{"formula": "Si0.5Ge0.5(100)-(2×1) fully H-terminated on the dimers, with 3.3 Cl per nm² on former H sites", "case": "recoil ejection of SiCl from the surface, SiCl launched as a whole along the outward normal, its Si having 3 bonds to surface Ge and lying 1.93 Å below the outermost atom, 1.22 nm² surface cell, T = 0 K", "xc": "PBEsol on r2SCAN geometries", "remark": "not checked against measurements", "energy required to fully detach neutral SiCl without re-optimisation of either fragment [eV]": 5.80}
{"formula": "third transition state of the Si-N bond rupture mechanism in the wet etching of SiCN by aqueous OH⁻ (cluster model SiF3-NHSi(CH3)3)", "case": "3 further explicit waters, etchant at 1 mol/L, associative path; at this point: H transfer", "xc": "B3LYP-D4/C-PCM", "Si-N bond distance (bond to the leaving group) [Å]": 1.973, "modulus of the imaginary frequency ωi [cm^-1]": 763}
{"formula": "ordered In0.5Ga0.5As", "case": "Ga primary knock-on atom (PKA), CuAu-ordered zinc blende, PKA bonded to 4 As, 144-atom supercell, 0 K, recoil along [0.32 -1 -0.62], 23° from the nearest bond direction, impact parameter 1.0 Å to the As atom 2.3 Å ahead, single trajectory at E_PKA = 24.8 eV", "xc": "r2SCAN molecular dynamics", "kinetic energy of the primary knock-on atom at 5.4 fs [eV]": 23.64, "kinetic energy of the primary knock-on atom at 8.21 fs [eV]": 21.64, "kinetic energy of the primary knock-on atom at 12.76 fs [eV]": 15.71, "kinetic energy of the primary knock-on atom at 18.35 fs [eV]": 9.75, "kinetic energy of the primary knock-on atom at 27.12 fs [eV]": 9.19, "kinetic energy of the primary knock-on atom at 40 fs [eV]": 8.03}
{"formula": "w-aluminium nitride", "case": "defect pair of silicon substituting for aluminum and boron substituting for aluminum (Si_Al–B_Al), charge -1, C1 symmetry, local vibrational mode: the 2nd highest of 4, mainly a stretch of N-B, in a phonon gap", "xc": "RPBE at r2SCAN's lattice", "remark": "its lab check passed, but had no case like this", "harmonic frequency [cm^-1]": 605}
{"formula": "fluorinated monoclinic HfO2(-111) surface at a F coverage of 18.3 nm⁻²", "case": "ligand transfer F* + B(OCH3)3 → OCH3* + BF(OCH3)2, which hands OCH3 to a top Hf atom (originally bonded to 5 F and 3 O), 1.31 nm² supercell", "xc": "HSE06-D3(BJ)//r2SCAN+rVV10", "remark": "not checked against measurements; other bonds change too; the product has a lower form; the starting site has a lower form; the surface is metastable, as it has a lower form", "reaction energy at infinite separation of both reactants and products [eV]": -0.03, "desorption energy of the product molecule [eV]": 0.43}
{"formula": "wurtzite BeO", "sg": "P63mc", "case": "Li on Be's site, net spin 2 μB at charge +1 and 1 μB at charge 0", "xc": "DD-r2SCAN", "remark": "such values missed their lab check", "Eem^vert (e⁻ capture, initial q = +1) [eV]": 8.89, "vertical photoionization energy for hole emission from charge state +1 [eV]": 2.83}
{"formula": "ferroelectric Pca2_1 ZrO2(111) film sandwiched between Ru(0001) electrodes under short-circuit conditions", "case": "6 cation planes thick, hcp Ru strained to fit the film, abrupt single-domain model, polarization counted from cubic fluorite, with 1/2 O added and 1/2 H added for each outermost cation at its top interface, at the bottom electrode", "xc": "TASK on r2SCAN+rVV10 geometries", "remark": "the same calculation in r2SCAN+rVV10 missed its lab check; includes any change in the interface's bonding", "ferroelectric modulation of the electron barrier height (polarisation away from minus towards the electrode) [eV]": -0.21}
{"formula": "single Al adatom at an A step (with a square microfacet) of Co(0001)", "xc": "transition-state theory on RPBE", "remark": "the same calculation in r2SCAN+rVV10 missed its lab check on barriers", "downhill hop rate across the step edge, per path, 25 °C [s⁻¹]": 5700, "downhill hop rate across the step edge, per path, 100 °C [s⁻¹]": 290000, "downhill hop rate across the step edge, per path, 250 °C [s⁻¹]": 2.6e+07, "downhill hop rate across the step edge, per path, 400 °C [s⁻¹]": 3.1e+08}